Calculations on AlHg2LiSe4 in I-4, no. 82 with TASK yield a harmonic mean of the directional hole effective masses of 0.498 mₑ.
With r2SCAN, we obtain for PtFrO2 in Cmcm, no. 63 a ΔHf of -1.01 eV per atom.
With PBEsol, we obtain for YSc2 in I4/mmm, no. 139 a ΔHf of 0.06 eV per atom.
Calculations on Fe4W in Fmmm, no. 69 with PBEsol+DMFT yield a highest long-lived on-site d-electron moment in the paramagnetic (PM) phase of 2.010 μB and a maximum instantaneous local moment of a d shell of 2.474 μB.